Relaxed structures from a DFT study of these cases:
- a Si vacancy with added 3 H near the interface of SiO2 on 4H-SiC(11-20)
- a Si vacancy near the interface of SiO2 on 4H-SiC(11-20)

They can include metastable forms and reference structures, such as a clean host or a free molecule. Learned potentials proposed many of the starting structures, and made any amorphous part.

A periodic cell (C80H7O57Si105, net moment 1 μB), relaxed in r2SCAN:
249
Lattice="10.6618 0 0 0 10.0772 0 0.455 0.5969 26.1351" pbc="T T T"
C 8.105 2.118 0.513
Si 2.807 0.16 0.614
C 2.827 2.082 0.578
C 6.421 9.524 0.608
Si 8.121 0.216 0.704
Si 4.573 5.193 0.711
C 4.554 7.082 0.655
C 10.052 7.226 0.733
Si 6.345 7.628 0.654
C 1.088 9.518 0.749
Si 1.023 2.639 0.762
Si 6.332 2.729 0.759
C 0.935 4.535 0.768
C 6.339 4.601 0.804
Si 9.922 5.357 0.772
Si 1.176 7.674 0.881
Si 9.023 2.734 2.126
Si 0.128 0.177 2.217
Si 5.45 0.155 2.154
C 5.464 2.043 2.249
Si 3.699 2.673 2.178
C 3.686 4.557 2.231
C 7.272 7.113 2.213
Si 3.721 7.718 2.244
Si 9.048 7.776 2.225
C 3.676 9.621 2.189
C 9.016 9.663 2.22
C 0.122 2.061 2.255
C 9.029 4.625 2.255
Si 1.913 5.168 2.279
Si 7.251 5.228 2.296
C 1.984 7.038 2.365
Si 2.803 0.172 3.742
Si 8.129 0.2 3.75
C 2.796 2.064 3.733
C 8.135 2.093 3.71
C 6.359 9.621 3.717
Si 1.014 2.685 3.787
Si 6.353 2.687 3.774
C 1.018 4.567 3.809
C 6.35 4.577 3.802
Si 4.579 5.204 3.774
Si 9.912 5.218 3.792
C 4.613 7.104 3.77
C 9.917 7.12 3.775
Si 1.038 7.724 3.817
Si 6.381 7.737 3.757
C 1.029 9.614 3.758
Si 0.135 0.173 5.303
Si 5.466 0.172 5.279
C 0.13 2.064 5.319
C 5.465 2.065 5.307
Si 3.687 2.688 5.286
Si 9.018 2.698 5.282
C 3.689 4.578 5.309
C 9.02 4.585 5.313
Si 1.915 5.208 5.331
Si 7.243 5.213 5.325
C 1.924 7.104 5.343
C 7.255 7.109 5.303
Si 3.701 7.729 5.304
Si 9.026 7.739 5.309
C 3.69 9.618 5.287
C 9.015 9.63 5.292
Si 2.801 0.173 6.832
Si 8.13 0.177 6.833
C 2.797 2.067 6.829
C 8.128 2.07 6.827
Si 6.351 2.691 6.848
Si 4.579 5.211 6.847
Si 9.911 5.214 6.841
C 4.586 7.106 6.839
C 9.916 7.111 6.846
Si 6.361 7.732 6.839
C 1.022 9.622 6.847
C 6.353 9.62 6.826
Si 1.02 2.692 6.858
C 1.024 4.58 6.864
C 6.353 4.581 6.857
Si 1.031 7.733 6.865
C 5.46 2.068 8.388
C 10.792 2.072 8.404
Si 3.682 2.691 8.372
Si 9.015 2.694 8.374
C 3.687 4.58 8.383
C 9.023 4.582 8.361
Si 1.914 5.213 8.401
Si 7.247 5.213 8.386
C 1.92 7.11 8.399
C 7.252 7.109 8.377
Si 3.697 7.731 8.374
Si 9.027 7.734 8.382
C 3.686 9.619 8.374
C 9.017 9.622 8.374
Si 5.462 10.251 8.373
Si 10.794 10.255 8.39
C 2.792 2.066 9.906
C 8.118 2.062 9.911
Si 6.345 2.693 9.932
C 1.03 4.587 9.948
C 6.35 4.581 9.921
Si 4.586 5.208 9.916
Si 9.914 5.213 9.885
C 4.593 7.103 9.9
C 9.924 7.107 9.919
Si 1.034 7.737 9.935
Si 6.367 7.733 9.913
C 1.016 9.629 9.935
C 6.347 9.621 9.916
Si 2.795 10.25 9.918
Si 8.122 10.251 9.909
Si 1.017 2.699 9.953
C 8.96 4.544 11.332
Si 3.679 2.689 11.437
C 7.277 7.111 11.448
Si 3.713 7.721 11.433
C 5.455 2.075 11.483
C 10.779 2.096 11.52
Si 8.999 2.68 11.451
C 3.717 4.57 11.457
Si 1.958 5.222 11.475
Si 7.23 5.216 11.456
C 1.938 7.113 11.464
Si 9.046 7.741 11.453
C 3.685 9.611 11.457
C 9.007 9.639 11.453
Si 5.45 10.259 11.458
Si 10.788 10.268 11.481
H 9.525 4.948 12.162
C 2.751 2.043 12.922
C 4.654 7.047 12.911
C 8.092 2.06 13.002
Si 6.338 2.701 13.045
C 6.383 4.586 13.038
Si 4.605 5.168 13.016
C 9.958 7.332 13.032
Si 6.39 7.749 12.965
Si 1.105 7.75 13.028
C 1.009 9.639 13.021
C 6.31 9.64 12.995
Si 2.78 10.245 12.995
Si 8.088 10.239 12.995
Si 1.034 2.735 13.077
C 1.24 4.612 13.083
H 0.253 5.065 13.127
H 9.328 5.057 13.689
Si 3.581 2.603 14.45
Si 3.868 7.698 14.411
Si 8.974 2.736 14.464
C 7.256 7.175 14.525
C 3.73 9.538 14.49
C 8.98 9.59 14.494
Si 10.7 10.232 14.525
C 5.369 2.05 14.576
C 10.727 2.055 14.598
C 3.755 4.504 14.618
C 8.96 4.602 14.602
Si 2.045 5.335 14.638
Si 7.246 5.316 14.556
C 2.093 7.218 14.553
Si 9.012 7.725 14.579
Si 5.457 10.235 14.591
H 8.488 9.991 15.389
H 2.885 2.09 15.645
O 0.963 5.066 15.821
O 4.754 7.286 15.757
O 3.062 9.504 15.814
O 5.508 2.703 15.888
O 6.4 5.051 15.924
O 9.709 6.936 15.884
O 0.562 9.474 15.875
O 6.201 9.485 15.853
O 8.47 2.332 15.994
O 0.356 2.438 16.005
Si 4.983 4.279 16.025
Si 10.021 5.323 15.952
Si 6.29 7.838 15.995
Si 1.794 8.423 15.974
Si 9.707 2.803 16.966
O 9.64 4.422 17.264
O 6.938 7.502 17.448
O 1.669 7.619 17.359
O 4.316 4.589 17.451
O 9.706 2.045 18.359
Si 7.166 8.137 18.935
Si 4.545 4.254 19.007
Si 1.741 7.788 18.961
O 8.616 8.876 18.984
O 3.327 8.001 19.229
O 5.859 9.077 19.161
O 4.038 2.768 19.297
O 6.115 4.327 19.358
O 0.645 8.918 19.369
O 3.662 10.399 19.64
O 1.398 6.466 19.841
Si 9.317 2.102 19.923
O 3.728 5.274 19.929
Si 4.407 9.013 19.867
Si 9.845 9.204 20.013
O 7.763 2.446 20.14
O 1.713 2.02 20.246
O 7.191 7.092 20.162
Si 3.297 1.73 20.255
O 9.691 0.654 20.49
Si 6.876 3.691 20.641
O 10.157 3.202 20.75
Si 2.452 5.698 20.815
Si 0.983 2.982 21.321
O 7.744 4.859 21.324
O 1.717 4.413 21.441
O 9.73 8.381 21.39
O 4.61 8.639 21.424
Si 7.176 6.341 21.595
O 5.807 3.237 21.743
O 3.715 1.771 21.812
O 3.016 6.616 22.03
O 5.656 6.338 22.169
Si 4.415 7.357 22.391
Si 5.005 2.202 22.666
O 8.111 6.989 22.744
O 1.013 2.283 22.792
Si 8.992 8.341 22.82
O 5.908 0.918 22.979
O 7.998 9.572 23.126
Si 7.199 0.658 23.916
O 8.084 2.023 23.92
O 4.423 7.885 23.914
O 4.547 2.901 24.036
O 10.047 3.772 24.044
O 10.138 8.272 23.966
Si 0.862 3.125 24.163
O 2.229 4.013 24.336
O 7.595 4.56 24.426
Si 8.648 3.302 24.737
Si 3.644 3.666 25.118
Si 3.968 8.351 25.378
Si 10.307 8.98 25.401
O 6.479 10.471 25.374
O 4.319 5.097 25.525
Si 7.77 5.796 25.494
O 7.45 7.421 25.458
O 0.974 9.955 25.521
O 3.876 9.991 25.476
O 9.153 10.115 25.519
O 0.76 2.449 25.636
H 6.017 2.883 25.732
O 9.38 5.656 25.669
O 2.478 7.744 25.7
H 1.918 5.528 26.034

A periodic cell (C80H7O57Si105, net moment 1 μB), relaxed in r2SCAN:
249
Lattice="10.6618 0 0 0 10.0772 0 0.455 0.5969 26.1351" pbc="T T T"
C 8.105 2.118 0.513
Si 2.806 0.161 0.613
C 2.827 2.083 0.578
C 6.42 9.524 0.608
Si 8.121 0.216 0.704
Si 4.573 5.194 0.711
C 4.553 7.083 0.654
C 10.051 7.226 0.733
Si 6.345 7.628 0.654
C 1.087 9.519 0.748
Si 1.022 2.639 0.763
Si 6.331 2.729 0.759
C 0.935 4.536 0.769
C 6.338 4.601 0.804
Si 9.922 5.357 0.772
Si 1.176 7.674 0.88
Si 9.022 2.734 2.126
Si 0.127 0.177 2.216
Si 5.449 0.155 2.154
C 5.463 2.043 2.248
Si 3.699 2.674 2.177
C 3.686 4.558 2.231
C 7.271 7.113 2.213
Si 3.72 7.718 2.244
Si 9.048 7.776 2.225
C 3.675 9.622 2.188
C 9.015 9.663 2.22
C 0.121 2.061 2.255
C 9.028 4.625 2.254
Si 1.913 5.168 2.279
Si 7.25 5.228 2.296
C 1.984 7.038 2.364
Si 2.802 0.173 3.741
Si 8.129 0.2 3.749
C 2.795 2.065 3.733
C 8.134 2.093 3.71
C 6.358 9.621 3.717
Si 1.013 2.686 3.787
Si 6.352 2.687 3.774
C 1.018 4.567 3.809
C 6.349 4.577 3.802
Si 4.578 5.205 3.773
Si 9.911 5.218 3.792
C 4.612 7.104 3.769
C 9.916 7.12 3.775
Si 1.037 7.725 3.816
Si 6.38 7.737 3.757
C 1.028 9.614 3.757
Si 0.134 0.173 5.302
Si 5.465 0.172 5.278
C 0.129 2.064 5.319
C 5.464 2.065 5.307
Si 3.685 2.688 5.286
Si 9.017 2.698 5.281
C 3.688 4.579 5.309
C 9.018 4.585 5.313
Si 1.914 5.208 5.331
Si 7.242 5.213 5.325
C 1.923 7.105 5.342
C 7.254 7.109 5.303
Si 3.701 7.73 5.303
Si 9.025 7.739 5.308
C 3.689 9.618 5.286
C 9.014 9.63 5.291
Si 2.8 0.174 6.832
Si 8.129 0.176 6.833
C 2.795 2.068 6.829
C 8.126 2.07 6.826
Si 6.348 2.691 6.847
Si 4.577 5.211 6.847
Si 9.909 5.214 6.84
C 4.585 7.107 6.838
C 9.915 7.111 6.845
Si 6.36 7.732 6.838
C 1.021 9.622 6.846
C 6.352 9.62 6.826
Si 1.018 2.692 6.858
C 1.023 4.581 6.864
C 6.351 4.58 6.857
Si 1.03 7.733 6.864
C 5.457 2.068 8.387
C 10.789 2.073 8.404
Si 3.68 2.692 8.372
Si 9.011 2.693 8.374
C 3.687 4.581 8.384
C 9.019 4.582 8.36
Si 1.914 5.215 8.399
Si 7.245 5.213 8.386
C 1.92 7.111 8.398
C 7.251 7.108 8.377
Si 3.696 7.732 8.374
Si 9.027 7.733 8.382
C 3.685 9.62 8.374
C 9.017 9.62 8.373
Si 5.462 10.25 8.373
Si 10.792 10.256 8.388
C 2.789 2.068 9.906
C 8.111 2.052 9.906
Si 6.342 2.692 9.932
C 1.026 4.588 9.944
C 6.353 4.582 9.926
Si 4.584 5.212 9.917
Si 9.91 5.21 9.884
C 4.593 7.105 9.9
C 9.923 7.106 9.919
Si 1.032 7.739 9.933
Si 6.369 7.732 9.915
C 1.014 9.631 9.933
C 6.346 9.619 9.916
Si 8.121 10.246 9.908
Si 2.794 10.252 9.918
Si 1.014 2.7 9.953
C 8.967 4.521 11.33
Si 3.671 2.693 11.438
Si 8.989 2.663 11.444
C 7.285 7.111 11.448
Si 3.711 7.723 11.432
C 5.449 2.076 11.483
C 10.773 2.094 11.516
C 3.708 4.575 11.459
Si 1.933 5.236 11.472
Si 7.24 5.215 11.463
C 1.932 7.124 11.466
Si 9.055 7.753 11.456
C 3.684 9.614 11.457
C 9.009 9.637 11.451
Si 5.448 10.259 11.457
Si 10.789 10.271 11.48
H 9.587 4.835 12.16
C 2.748 2.048 12.924
C 4.653 7.049 12.909
C 8.087 2.051 13.005
Si 6.334 2.699 13.044
C 6.381 4.584 13.034
Si 4.601 5.172 13.016
H 10.083 6.17 12.988
C 9.98 7.248 13.023
Si 6.391 7.747 12.963
Si 1.103 7.789 13.026
C 6.309 9.638 12.993
C 1.018 9.655 13.02
Si 8.087 10.232 12.992
Si 2.781 10.252 12.996
Si 1.012 2.726 13.079
C 1.313 4.569 13.084
H 9.403 4.893 13.685
Si 3.575 2.614 14.45
Si 3.868 7.698 14.411
Si 8.956 2.701 14.488
Si 7.259 5.31 14.54
C 7.266 7.17 14.515
C 3.73 9.54 14.491
C 8.987 9.578 14.484
Si 10.703 10.23 14.525
C 10.718 2.047 14.605
C 5.362 2.053 14.576
C 3.749 4.515 14.616
C 8.963 4.558 14.612
Si 2.021 5.351 14.641
C 2.087 7.229 14.551
Si 9.025 7.723 14.561
Si 5.457 10.236 14.59
H 8.497 9.978 15.379
H 2.877 2.103 15.646
O 0.959 5.065 15.835
O 4.761 7.285 15.751
O 3.062 9.507 15.815
O 6.209 9.482 15.847
O 5.503 2.709 15.887
O 6.411 5.05 15.912
O 9.706 6.919 15.869
O 0.561 9.475 15.879
O 8.467 2.284 16.019
O 0.352 2.436 16.008
Si 4.987 4.289 16.021
Si 10.014 5.306 15.953
Si 6.3 7.834 15.987
Si 1.794 8.427 15.976
Si 9.704 2.789 16.976
O 9.628 4.41 17.268
O 4.326 4.602 17.449
O 6.945 7.501 17.443
O 1.669 7.62 17.36
O 9.723 2.04 18.373
Si 7.167 8.135 18.931
Si 4.547 4.259 19.004
Si 1.74 7.789 18.962
O 8.615 8.879 18.985
O 3.325 8.004 19.231
O 5.859 9.072 19.156
O 4.03 2.775 19.287
O 6.117 4.324 19.358
O 0.643 8.918 19.37
O 3.669 10.403 19.636
O 1.398 6.465 19.841
Si 9.322 2.099 19.934
O 3.732 5.279 19.927
Si 4.408 9.014 19.864
Si 9.843 9.203 20.016
O 7.767 2.446 20.141
Si 3.298 1.733 20.25
O 1.713 2.018 20.247
O 7.192 7.091 20.159
O 9.689 0.65 20.503
Si 6.88 3.69 20.642
O 10.159 3.199 20.763
Si 2.454 5.698 20.814
Si 0.988 2.98 21.324
O 7.746 4.86 21.323
O 1.723 4.411 21.439
O 9.729 8.375 21.39
O 4.611 8.642 21.422
Si 7.176 6.341 21.593
O 5.812 3.238 21.745
O 3.719 1.777 21.806
O 3.016 6.618 22.029
O 5.655 6.339 22.165
Si 4.416 7.359 22.389
Si 5.006 2.204 22.665
O 8.107 6.989 22.745
O 1.02 2.282 22.796
Si 8.99 8.339 22.82
O 5.906 0.918 22.98
O 7.997 9.572 23.125
Si 7.198 0.657 23.915
O 8.082 2.023 23.919
O 4.424 7.886 23.913
O 4.544 2.901 24.035
O 10.047 3.77 24.043
O 10.137 8.271 23.966
Si 0.863 3.125 24.165
O 2.228 4.016 24.339
O 7.595 4.56 24.426
Si 8.647 3.301 24.737
Si 3.644 3.667 25.118
Si 3.967 8.352 25.377
Si 10.306 8.98 25.401
O 6.479 10.471 25.374
O 4.32 5.098 25.525
Si 7.77 5.796 25.493
O 7.451 7.421 25.458
O 0.973 9.956 25.52
O 3.876 9.991 25.475
O 9.153 10.115 25.518
O 0.76 2.449 25.637
H 6.017 2.883 25.731
O 9.381 5.655 25.668
O 2.478 7.744 25.699
H 1.918 5.527 26.034

A periodic cell (C80H7O57Si105, charge -1), relaxed in r2SCAN:
249
Lattice="10.6618 0 0 0 10.0772 0 0.455 0.5969 26.1351" pbc="T T T"
C 8.105 2.117 0.514
Si 2.806 0.157 0.616
C 2.827 2.08 0.578
C 6.42 9.522 0.61
Si 8.121 0.214 0.708
Si 4.573 5.191 0.714
C 4.553 7.08 0.654
C 10.051 7.224 0.732
Si 6.345 7.626 0.658
C 1.087 9.516 0.749
Si 1.022 2.637 0.765
Si 6.331 2.727 0.762
C 0.935 4.533 0.769
C 6.339 4.599 0.805
Si 9.922 5.355 0.776
Si 1.176 7.672 0.883
Si 9.022 2.732 2.132
Si 0.128 0.174 2.22
Si 5.45 0.153 2.159
C 5.463 2.041 2.249
Si 3.698 2.671 2.182
C 3.686 4.555 2.231
C 7.271 7.111 2.213
Si 3.72 7.715 2.248
Si 9.048 7.774 2.229
C 3.676 9.619 2.188
C 9.016 9.661 2.22
C 0.121 2.059 2.255
C 9.028 4.623 2.255
Si 1.912 5.165 2.283
Si 7.25 5.226 2.301
C 1.984 7.036 2.364
Si 2.802 0.17 3.746
C 2.795 2.062 3.732
C 8.134 2.091 3.71
C 6.358 9.619 3.717
Si 8.129 0.198 3.755
Si 1.013 2.683 3.792
Si 6.352 2.685 3.779
C 1.018 4.565 3.809
C 6.35 4.575 3.802
Si 4.578 5.202 3.779
Si 9.911 5.216 3.798
C 4.613 7.102 3.769
C 9.916 7.118 3.775
Si 1.037 7.722 3.821
Si 6.381 7.735 3.763
C 1.029 9.612 3.757
Si 0.135 0.171 5.309
Si 5.466 0.169 5.285
C 0.129 2.062 5.318
C 5.464 2.063 5.306
Si 3.685 2.686 5.292
Si 9.017 2.696 5.288
C 3.688 4.577 5.309
C 9.019 4.583 5.313
Si 1.913 5.206 5.338
Si 7.242 5.211 5.331
C 1.923 7.102 5.341
C 7.254 7.108 5.303
Si 3.701 7.727 5.309
Si 9.026 7.737 5.316
C 3.69 9.616 5.286
C 9.014 9.628 5.291
Si 2.799 0.17 6.839
Si 8.13 0.174 6.841
C 2.796 2.065 6.827
C 8.127 2.068 6.825
Si 9.91 5.214 6.849
C 4.586 7.104 6.837
C 9.915 7.11 6.846
Si 6.362 7.73 6.846
C 1.021 9.62 6.845
C 6.353 9.618 6.825
Si 1.017 2.69 6.865
Si 6.35 2.689 6.854
C 1.022 4.578 6.864
C 6.352 4.579 6.856
Si 4.577 5.209 6.854
Si 1.029 7.73 6.872
C 5.458 2.066 8.385
C 10.79 2.07 8.402
Si 3.68 2.689 8.378
Si 9.013 2.694 8.382
C 3.684 4.578 8.381
C 9.022 4.581 8.361
Si 1.911 5.212 8.409
Si 7.248 5.212 8.394
C 1.919 7.108 8.396
C 7.252 7.107 8.376
Si 3.695 7.728 8.381
Si 9.029 7.731 8.399
C 3.685 9.617 8.373
C 9.016 9.62 8.373
Si 5.462 10.248 8.38
Si 10.792 10.252 8.398
C 2.791 2.063 9.903
C 8.116 2.059 9.906
Si 6.347 2.692 9.935
C 1.028 4.583 9.947
C 6.347 4.58 9.918
Si 4.585 5.21 9.92
Si 9.91 5.216 9.9
C 4.593 7.103 9.899
C 9.921 7.106 9.922
Si 1.028 7.73 9.945
Si 6.372 7.73 9.925
C 1.014 9.626 9.933
C 6.346 9.619 9.913
Si 2.791 10.246 9.924
Si 8.125 10.247 9.921
Si 1.014 2.697 9.96
C 8.955 4.531 11.332
Si 3.679 2.689 11.439
C 7.282 7.109 11.445
Si 3.7 7.718 11.436
C 9.003 9.634 11.444
C 5.454 2.072 11.479
C 10.779 2.091 11.516
Si 8.998 2.677 11.454
C 3.716 4.569 11.452
Si 1.952 5.224 11.483
Si 7.235 5.218 11.457
C 1.931 7.112 11.464
Si 9.083 7.717 11.521
C 3.684 9.609 11.454
Si 5.449 10.255 11.46
Si 10.781 10.261 11.491
H 9.495 4.983 12.159
C 2.755 2.04 12.917
C 4.651 7.045 12.905
C 8.09 2.053 13
Si 6.342 2.699 13.043
C 6.381 4.582 13.034
Si 4.605 5.168 13.012
C 9.955 7.199 13.019
Si 1.019 7.738 13.021
Si 6.393 7.741 12.96
C 1.018 9.639 13.018
C 6.31 9.635 12.991
Si 2.772 10.242 12.995
Si 8.095 10.229 12.994
Si 1.034 2.732 13.075
C 1.238 4.595 13.078
H 0.266 5.088 13.107
H 9.34 5.088 13.713
Si 3.58 2.604 14.441
Si 3.857 7.694 14.402
Si 8.973 2.732 14.462
Si 7.257 5.317 14.546
C 2.083 7.217 14.54
C 7.264 7.172 14.512
Si 9.05 7.707 14.5
C 3.73 9.535 14.485
C 8.976 9.581 14.497
Si 10.693 10.222 14.514
C 5.368 2.047 14.572
C 10.727 2.047 14.593
C 3.752 4.505 14.613
C 8.957 4.585 14.6
Si 2.032 5.338 14.623
Si 5.457 10.23 14.584
H 8.49 9.995 15.387
H 2.886 2.09 15.638
O 4.757 7.284 15.746
O 0.959 5.062 15.815
O 3.061 9.496 15.811
O 5.507 2.705 15.885
O 6.4 5.055 15.917
Si 10.014 5.332 15.933
O 9.701 6.939 15.872
O 0.564 9.479 15.875
O 6.2 9.483 15.851
O 8.475 2.323 15.999
O 0.362 2.434 16.002
Si 4.984 4.284 16.006
Si 6.299 7.833 15.968
Si 1.785 8.417 15.951
Si 9.715 2.814 16.953
O 9.648 4.428 17.261
O 4.321 4.585 17.445
O 6.924 7.505 17.444
O 1.67 7.623 17.353
O 9.719 2.063 18.358
Si 1.736 7.787 18.946
Si 7.154 8.144 18.917
Si 4.546 4.244 18.992
O 8.605 8.885 18.985
O 3.324 7.984 19.239
O 5.849 9.089 19.161
O 4.08 2.741 19.283
O 6.109 4.346 19.37
O 0.642 8.918 19.369
O 3.625 10.384 19.655
O 1.388 6.468 19.836
Si 9.319 2.109 19.912
O 3.699 5.232 19.926
Si 4.397 9.009 19.863
Si 9.84 9.21 20.003
O 7.763 2.455 20.134
Si 3.303 1.735 20.247
O 1.727 2.063 20.238
O 7.179 7.106 20.156
O 9.69 0.66 20.482
Si 6.881 3.7 20.639
O 10.149 3.201 20.763
Si 2.439 5.699 20.809
Si 0.978 2.997 21.323
O 7.75 4.871 21.319
O 9.729 8.392 21.387
O 4.613 8.642 21.424
O 1.686 4.438 21.466
Si 7.173 6.351 21.584
O 3.724 1.784 21.804
O 5.825 3.244 21.755
O 3.018 6.618 22.018
O 5.655 6.339 22.166
Si 4.415 7.359 22.385
Si 5.01 2.209 22.664
O 8.105 6.999 22.737
O 1.019 2.284 22.791
Si 8.99 8.347 22.814
O 5.906 0.92 22.982
O 7.998 9.578 23.126
Si 7.198 0.66 23.918
O 8.083 2.026 23.922
O 4.418 7.882 23.911
O 4.544 2.902 24.035
O 10.048 3.769 24.044
O 10.134 8.274 23.965
Si 0.865 3.125 24.163
O 2.23 4.014 24.338
O 7.598 4.561 24.427
Si 8.649 3.302 24.742
Si 3.645 3.664 25.121
Si 3.967 8.348 25.378
Si 10.305 8.978 25.402
O 6.479 10.471 25.375
O 4.321 5.096 25.526
Si 7.77 5.795 25.497
O 7.451 7.42 25.459
O 0.971 9.954 25.519
O 3.875 9.988 25.475
O 9.152 10.114 25.519
O 0.763 2.448 25.634
H 6.019 2.885 25.732
O 9.381 5.654 25.669
O 2.476 7.743 25.698
H 1.917 5.527 26.035

A periodic cell (C80H7O57Si105, charge +1), relaxed in HSE06:
249
Lattice="10.6618 0 0 0 10.0772 0 0.455 0.5969 26.1351" pbc="T T T"
C 8.098 2.11 0.539
Si 2.794 0.146 0.632
C 2.815 2.068 0.597
C 6.41 9.515 0.615
Si 8.112 0.206 0.725
Si 4.564 5.18 0.732
C 4.544 7.069 0.668
Si 6.336 7.616 0.67
Si 1.013 2.627 0.772
Si 6.324 2.721 0.781
C 0.928 4.523 0.787
C 6.328 4.59 0.835
Si 9.917 5.347 0.798
C 10.045 7.216 0.75
C 1.074 9.508 0.76
Si 1.169 7.664 0.902
Si 9.015 2.723 2.143
Si 5.444 0.142 2.163
Si 0.122 0.165 2.229
Si 3.691 2.66 2.191
C 7.267 7.103 2.228
Si 9.042 7.766 2.239
C 3.67 9.609 2.203
C 9.011 9.652 2.237
C 0.113 2.049 2.267
C 5.455 2.029 2.266
C 3.679 4.544 2.251
C 9.023 4.614 2.279
Si 1.907 5.154 2.294
Si 7.246 5.219 2.318
Si 3.715 7.705 2.255
C 1.98 7.024 2.382
Si 2.798 0.16 3.75
C 2.789 2.052 3.746
C 8.129 2.082 3.724
C 6.354 9.61 3.728
Si 8.124 0.189 3.76
Si 1.009 2.673 3.795
Si 6.347 2.675 3.784
C 1.013 4.554 3.826
C 6.345 4.566 3.821
Si 4.575 5.193 3.784
Si 9.909 5.208 3.809
C 4.611 7.092 3.78
C 9.914 7.108 3.789
Si 1.033 7.713 3.827
Si 6.377 7.726 3.767
C 1.025 9.603 3.77
Si 0.132 0.162 5.307
Si 5.462 0.161 5.281
C 0.125 2.053 5.33
C 5.46 2.053 5.318
Si 3.683 2.677 5.29
Si 9.015 2.687 5.285
C 3.686 4.567 5.322
C 9.017 4.574 5.333
Si 1.913 5.197 5.339
Si 7.242 5.202 5.335
C 7.254 7.098 5.313
Si 3.699 7.718 5.307
Si 9.023 7.728 5.315
C 3.688 9.607 5.295
C 9.013 9.618 5.301
C 1.923 7.093 5.353
Si 2.799 0.162 6.832
Si 8.128 0.166 6.833
C 2.794 2.056 6.835
C 8.126 2.06 6.831
Si 6.349 2.681 6.848
C 4.587 7.095 6.844
Si 6.36 7.722 6.839
C 6.353 9.61 6.831
Si 1.019 2.681 6.858
C 1.022 4.57 6.876
C 6.353 4.57 6.87
Si 4.578 5.201 6.85
Si 9.911 5.204 6.853
C 9.917 7.099 6.855
Si 1.03 7.723 6.867
C 1.022 9.611 6.852
C 5.457 2.058 8.39
C 10.791 2.062 8.41
Si 3.681 2.682 8.366
Si 9.016 2.686 8.362
C 3.686 4.57 8.39
C 9.024 4.574 8.387
Si 1.915 5.205 8.4
Si 7.248 5.205 8.39
C 1.921 7.1 8.404
C 7.254 7.098 8.381
Si 3.697 7.721 8.37
Si 9.029 7.721 8.381
C 3.686 9.609 8.376
C 9.02 9.608 8.375
Si 5.461 10.24 8.367
Si 10.794 10.245 8.385
C 8.112 2.041 9.887
C 2.795 2.057 9.906
Si 1.024 2.692 9.944
Si 6.344 2.685 9.919
C 6.351 4.573 9.93
Si 4.586 5.201 9.912
Si 9.92 5.208 9.91
C 4.595 7.093 9.899
C 9.928 7.101 9.928
Si 1.038 7.728 9.93
Si 6.368 7.722 9.906
C 1.019 9.621 9.934
C 6.348 9.61 9.913
Si 2.798 10.24 9.909
Si 8.122 10.236 9.893
C 1.034 4.578 9.956
Si 3.686 2.682 11.423
Si 8.998 2.659 11.388
C 8.957 4.516 11.363
C 7.288 7.104 11.444
Si 3.716 7.711 11.423
Si 9.049 7.754 11.445
C 9.012 9.637 11.444
Si 5.453 10.249 11.443
C 5.46 2.068 11.476
C 10.781 2.087 11.523
C 3.721 4.564 11.463
Si 1.956 5.215 11.47
Si 7.234 5.209 11.453
C 1.936 7.107 11.468
C 3.69 9.6 11.451
Si 10.794 10.261 11.467
H 9.462 4.803 12.279
C 2.773 2.022 12.915
C 4.668 7.04 12.901
Si 6.399 7.743 12.949
C 8.089 2.053 12.953
Si 6.33 2.698 13.027
Si 4.618 5.164 13.008
C 9.949 7.26 13.034
Si 1.101 7.765 13.018
C 1.015 9.643 13.015
C 6.319 9.636 12.984
Si 2.792 10.231 12.981
Si 8.091 10.229 12.967
Si 1.076 2.712 13.055
C 1.251 4.578 13.086
C 6.404 4.58 13.051
H 9.878 6.178 13.061
H 0.234 4.94 13.173
Si 9.094 2.768 14.242
Si 3.601 2.598 14.432
Si 3.881 7.705 14.39
C 2.106 7.222 14.53
C 7.279 7.174 14.518
Si 9.013 7.78 14.546
C 3.732 9.543 14.483
C 8.981 9.629 14.489
Si 10.718 10.218 14.517
C 5.39 2.052 14.565
C 10.742 2.05 14.629
C 3.772 4.495 14.604
Si 2.087 5.34 14.598
Si 7.209 5.326 14.579
Si 5.462 10.231 14.572
C 8.871 4.45 14.944
H 8.48 10.024 15.381
H 2.916 2.095 15.642
O 4.76 7.306 15.737
O 5.567 2.717 15.843
O 8.493 3.126 15.84
O 1.016 5.08 15.791
O 9.746 6.985 15.832
O 3.066 9.51 15.784
O 6.224 9.489 15.827
O 6.351 5.104 15.939
O 0.575 9.465 15.861
O 0.303 2.463 16.012
Si 4.973 4.266 16.027
Si 10.126 5.431 16.015
Si 6.293 7.845 15.992
Si 1.814 8.42 15.962
Si 9.783 3.041 16.997
O 1.678 7.61 17.338
O 4.299 4.524 17.45
O 9.865 4.61 17.406
O 6.938 7.513 17.437
O 9.446 2.15 18.241
Si 1.74 7.784 18.947
Si 7.151 8.127 18.938
Si 4.529 4.23 19.018
O 8.602 8.855 18.976
O 3.319 8.008 19.212
O 5.845 9.063 19.163
O 4.028 2.751 19.324
O 0.627 8.9 19.325
O 6.097 4.308 19.369
O 3.654 10.396 19.647
O 1.393 6.469 19.825
Si 9.252 2.137 19.871
O 3.704 5.27 19.9
Si 4.393 9.01 19.873
Si 9.841 9.211 19.98
O 7.18 7.069 20.143
O 7.72 2.438 20.207
O 9.713 0.692 20.332
Si 3.287 1.715 20.285
O 1.708 2.015 20.255
O 10.159 3.223 20.632
Si 6.834 3.696 20.681
Si 2.442 5.698 20.803
Si 0.953 2.995 21.294
O 7.713 4.863 21.341
O 1.689 4.421 21.413
O 9.741 8.477 21.399
O 4.584 8.638 21.427
Si 7.17 6.356 21.597
O 3.705 1.746 21.838
O 5.754 3.256 21.768
O 3.016 6.604 22.015
O 5.659 6.369 22.179
Si 4.4 7.361 22.401
Si 4.986 2.197 22.696
O 8.132 7.02 22.704
O 0.952 2.322 22.771
Si 8.997 8.375 22.824
O 5.917 0.935 23
O 7.994 9.588 23.147
Si 7.2 0.669 23.946
O 4.386 7.88 23.921
O 8.086 2.027 23.956
O 10.134 8.284 23.975
O 4.526 2.884 24.065
O 10.033 3.783 24.076
Si 0.845 3.134 24.169
O 2.221 4.002 24.346
O 7.586 4.556 24.462
Si 8.643 3.305 24.776
Si 3.629 3.655 25.142
Si 3.951 8.341 25.394
Si 10.3 8.974 25.42
O 6.482 10.471 25.399
Si 7.762 5.784 25.531
O 7.439 7.402 25.48
O 3.867 9.976 25.498
O 9.144 10.103 25.543
O 0.758 2.446 25.637
O 4.309 5.08 25.552
O 0.962 9.947 25.554
O 9.368 5.64 25.706
O 2.465 7.735 25.721
H 6.009 2.882 25.75
H 1.908 5.52 26.052
